DFT results

K₃NbSe₄ (I4̄3m)
functional: DFT (PBE)
E_f: -1.1 eV atom⁻¹

BeHPO4·5H2O (P1)
functional: r2SCAN+rVV10
E_f: -1.5 eV atom⁻¹